First-principles data

LiPtSb2 (P-3m1) by r²SCAN+rVV10 -> elongation of the Wulff shape 1, flatness of the equilibrium crystal habit 1.34, percentage of total facet area from the dominant form in the equilibrium morphology 21 %, area-weighted mean surface energy from the Wulff construction 0.86 J m-2, formation energy ΔE_f for a 5 nm crystallite -0.421 eV per atom, degree of sphericity of the equilibrium crystal habit 0.95
Sr3Nb2O7 (I4/mmm) by r²SCAN -> elongation of the Wulff shape 1, flatness of the equilibrium crystal habit 1.153, percentage of total facet area from the dominant form in the equilibrium morphology 29 %, area-weighted mean surface energy from the Wulff construction 1.05 J m-2, formation energy ΔE_f for a 5 nm crystallite -2.951 eV per atom, degree of sphericity of the equilibrium crystal habit 0.92
Zr15N16 (P-1) by r²SCAN -> elongation of the Wulff shape 1.01, flatness of the equilibrium crystal habit 1.02, percentage of total facet area from the dominant form in the equilibrium morphology 33.6 %, area-weighted mean surface energy from the Wulff construction 1.54 J m-2, formation energy ΔE_f for a 5 nm crystallite -1.736 eV per atom, degree of sphericity of the equilibrium crystal habit 0.81
beta-V2N (P-31m) by r²SCAN -> elongation of the Wulff shape 1.13, flatness of the equilibrium crystal habit 1, percentage of total facet area from the dominant form in the equilibrium morphology 55 %, area-weighted mean surface energy from the Wulff construction 2.68 J m-2, formation energy ΔE_f for a 5 nm crystallite -0.870 eV per atom, degree of sphericity of the equilibrium crystal habit 0.93
Ni3AlO6 (P-3m1) by r²SCAN (remark: with most of the surface rearranged) -> elongation of the Wulff shape 1, area-weighted mean surface energy from the Wulff construction 0.901 J m-2, formation energy ΔE_f for a 5 nm crystallite -1.498 eV per atom, degree of sphericity of the equilibrium crystal habit 0.85
MnFe14Ge (Cmmm) by r²SCAN -> elongation of the Wulff shape 1.014, flatness of the equilibrium crystal habit 1.05, percentage of total facet area from the dominant form in the equilibrium morphology 20 %, area-weighted mean surface energy from the Wulff construction 2.28 J m-2, formation energy ΔE_f for a 5 nm crystallite 0.210 eV per atom, degree of sphericity of the equilibrium crystal habit 0.97
SrCu2Ga3 (Cmcm) by r²SCAN+rVV10 -> elongation of the Wulff shape 1.05, flatness of the equilibrium crystal habit 1.03, percentage of total facet area from the dominant form in the equilibrium morphology 19 %, area-weighted mean surface energy from the Wulff construction 1.203 J m-2, formation energy ΔE_f for a 5 nm crystallite -0.213 eV per atom, degree of sphericity of the equilibrium crystal habit 0.97
chalcopyrite CdSnAs2 by r²SCAN+rVV10 -> elongation of the Wulff shape 1.02, flatness of the equilibrium crystal habit 1, area-weighted mean surface energy from the Wulff construction 0.71 J m-2, formation energy ΔE_f for a 5 nm crystallite -0.026 eV per atom, degree of sphericity of the equilibrium crystal habit 0.97, {001} Wulff area fraction 2 %
SrCuGe3 (I4mm) by r²SCAN+rVV10 -> elongation of the Wulff shape 1.14, flatness of the equilibrium crystal habit 1, percentage of total facet area from the dominant form in the equilibrium morphology 46 %, area-weighted mean surface energy from the Wulff construction 0.889 J m-2, formation energy ΔE_f for a 5 nm crystallite -0.225 eV per atom, degree of sphericity of the equilibrium crystal habit 0.95
BiSc3Te2 (Immm) by r²SCAN+rVV10 -> elongation of the Wulff shape 1.02, flatness of the equilibrium crystal habit 1, area-weighted mean surface energy from the Wulff construction 0.55 J m-2, formation energy ΔE_f for a 5 nm crystallite -1.027 eV per atom, degree of sphericity of the equilibrium crystal habit 0.81
NiCO3 (R-3c) by r²SCAN -> elongation of the Wulff shape 1, flatness of the equilibrium crystal habit 1.53, percentage of total facet area from the dominant form in the equilibrium morphology 98 %, area-weighted mean surface energy from the Wulff construction 0.65 J m-2, formation energy ΔE_f for a 5 nm crystallite -1.353 eV per atom, degree of sphericity of the equilibrium crystal habit 0.78
Fe4Ni5 (I4/mmm) by r²SCAN -> elongation of the Wulff shape 1, flatness of the equilibrium crystal habit 1, percentage of total facet area from the dominant form in the equilibrium morphology 51 %, area-weighted mean surface energy from the Wulff construction 2.33 J m-2, formation energy ΔE_f for a 5 nm crystallite 0.125 eV per atom, degree of sphericity of the equilibrium crystal habit 0.95
Zr3TaSi2 (Fmm2) by r²SCAN+rVV10 -> elongation of the Wulff shape 1, flatness of the equilibrium crystal habit 1.07, area-weighted mean surface energy from the Wulff construction 2.49 J m-2, formation energy ΔE_f for a 5 nm crystallite -0.420 eV per atom, degree of sphericity of the equilibrium crystal habit 0.95
LiAuAl (P-6m2) by r²SCAN -> elongation of the Wulff shape 1, flatness of the equilibrium crystal habit 1.432, percentage of total facet area from the dominant form in the equilibrium morphology 29 %, area-weighted mean surface energy from the Wulff construction 0.72 J m-2, formation energy ΔE_f for a 5 nm crystallite -0.324 eV per atom, degree of sphericity of the equilibrium crystal habit 0.94
Zr3ON (R-3) by r²SCAN -> elongation of the Wulff shape 1, flatness of the equilibrium crystal habit 1, area-weighted mean surface energy from the Wulff construction 1.84 J m-2, formation energy ΔE_f for a 5 nm crystallite -1.743 eV per atom, degree of sphericity of the equilibrium crystal habit 0.95
Zr4SiC2 (Cmcm) by r²SCAN -> elongation of the Wulff shape 1.07, flatness of the equilibrium crystal habit 1.03, percentage of total facet area from the dominant form in the equilibrium morphology 48.7 %, area-weighted mean surface energy from the Wulff construction 1.92 J m-2, formation energy ΔE_f for a 5 nm crystallite -0.631 eV per atom, degree of sphericity of the equilibrium crystal habit 0.89
YZr2N3 (I4/mmm) by r²SCAN -> elongation of the Wulff shape 1, flatness of the equilibrium crystal habit 1, area-weighted mean surface energy from the Wulff construction 1.342 J m-2, formation energy ΔE_f for a 5 nm crystallite -1.761 eV per atom, degree of sphericity of the equilibrium crystal habit 0.81
ZrNbN (P4/nmm) by r²SCAN -> elongation of the Wulff shape 1, flatness of the equilibrium crystal habit 1.05, percentage of total facet area from the dominant form in the equilibrium morphology 42 %, area-weighted mean surface energy from the Wulff construction 1.99 J m-2, formation energy ΔE_f for a 5 nm crystallite -1.015 eV per atom, degree of sphericity of the equilibrium crystal habit 0.88
Gd2AgO4 (Cmce) by r²SCAN -> elongation of the Wulff shape 1.02, flatness of the equilibrium crystal habit 1.21, percentage of total facet area from the dominant form in the equilibrium morphology 70 %, area-weighted mean surface energy from the Wulff construction 1.06 J m-2, formation energy ΔE_f for a 5 nm crystallite -2.595 eV per atom, degree of sphericity of the equilibrium crystal habit 0.911
delafossite CuGaO2 by r²SCAN -> elongation of the Wulff shape 1.86, flatness of the equilibrium crystal habit 1, percentage of total facet area from the dominant form in the equilibrium morphology 90 %, area-weighted mean surface energy from the Wulff construction 0.934 J m-2, formation energy ΔE_f for a 5 nm crystallite -1.414 eV per atom, degree of sphericity of the equilibrium crystal habit 0.80
Al2C (P6_3/mmc) by r²SCAN -> elongation of the Wulff shape 1.57, flatness of the equilibrium crystal habit 1, percentage of total facet area from the dominant form in the equilibrium morphology 60 %, area-weighted mean surface energy from the Wulff construction 1.50 J m-2, formation energy ΔE_f for a 5 nm crystallite 0.092 eV per atom, degree of sphericity of the equilibrium crystal habit 0.91
In4As3S (I-42m) by r²SCAN+rVV10 -> elongation of the Wulff shape 1.15, flatness of the equilibrium crystal habit 1, percentage of total facet area from the dominant form in the equilibrium morphology 35 %, area-weighted mean surface energy from the Wulff construction 0.45 J m-2, formation energy ΔE_f for a 5 nm crystallite -0.234 eV per atom, degree of sphericity of the equilibrium crystal habit 0.95
BaGaF5 (P2_12_12_1) by r²SCAN -> elongation of the Wulff shape 1.1, flatness of the equilibrium crystal habit 1.021, percentage of total facet area from the dominant form in the equilibrium morphology 58 %, area-weighted mean surface energy from the Wulff construction 0.39 J m-2, formation energy ΔE_f for a 5 nm crystallite -3.479 eV per atom, degree of sphericity of the equilibrium crystal habit 0.83
Ba8AgGa2 (C2/m) by r²SCAN+rVV10 -> elongation of the Wulff shape 1.07, flatness of the equilibrium crystal habit 1.03, percentage of total facet area from the dominant form in the equilibrium morphology 13 %, area-weighted mean surface energy from the Wulff construction 0.49 J m-2, formation energy ΔE_f for a 5 nm crystallite -0.062 eV per atom, degree of sphericity of the equilibrium crystal habit 0.96